Simulation summary

Within r2SCAN, ScCrGe₂ (No. 55) is found to have a net spin moment of 0.00 μB per atom.
Within r2SCAN+rVV10, Ra₃Sb₂O (No. 63) is found to have a volume of 36.9 A^3/atom.
SrAg₃As₂ (No. 12) was studied in r2SCAN, where its bulk modulus B0 equals 66 GPa.
Within r2SCAN, the (113) facet of W₄Re (No. 69) is found to have a surface energy σ of 3.59 J/m^2.
Within r2SCAN, Lu16NbV15O64 (I-4m2) is found to have a theoretical density of 6.31 g/cc, a decomposition energy (negative if stable) of 9 meV/atom and a cohesive energy of the solid of 6.66 eV atom⁻¹.
Sc₃GaN₂ (No. 194) was studied in r2SCAN, where its elongation ratio of the Wulff shape equals 1.45, its flatness of the equilibrium crystal habit equals 1, its fraction of the Wulff shape covered by the predominant {hkl} family equals 55 %, its weighted surface energy γ̄ (Wulff shape) equals 1.62 J/m^2, its E_form (5 nm NP) equals -1.454 eV atom⁻¹ and its sphericity of the Wulff shape equals 0.92.
Within r2SCAN, Mg3Si2 (P4/mbm) is found to have a bulk modulus B0 of 64 GPa.
Ag8Hg3PdGe4Te8S8 (C2) was studied in r2SCAN+rVV10, where its shear modulus equals 13 GPa and its Young's modulus E equals 37 GPa.
Mg₂Zn₇ (No. 166) was studied in r2SCAN, where its calculated E_gap equals 0.00 eV.
The (112) facet of MnFe₁₄Al (No. 65) was studied in r2SCAN, where its surface energy σ equals 2.49 J/m^2.
Hydrogen in an interstitial position (Hᵢ) in Ag₂CdSnTe₃S (No. 8) was studied in a hydrogen-like model (on r2SCAN+rVV10's band mass) (remark: a hydrogen-like estimate), where its ionisation energy of the defect's deepest level with respect to the closer band edge equals 0.01 eV and its donor ionization energy equals 0.01 eV.
SrCu₂O₂ (No. 141) was studied in PBEsol, where its net spin moment equals 0.00 μB per atom.
Within r2SCAN, the (010) facet of Fe₃Al₂Si₃ (No. 2) (spin polarisation off) is found to have a WF of 4.79 eV.
γ-magnesium silver antimonide was studied in r2SCAN, where its formation energy per atom equals -0.27 eV atom⁻¹.
The (311) surface of rock-salt GaTe (Fm-3m) was studied in r2SCAN, where its surface energy σ equals 0.30 J/m^2.
Within r2SCAN, a dilute S solute in Ga2Hf5N3 (R-3m) is found to have a heat of solution of sulfur on the nitrogen sublattice of -0.88 eV, a heat of solution of sulfur on the nitrogen sublattice at the solubility limit of 1.87 eV and a ΔV per S-for-N substitution of 10.8 Å^3.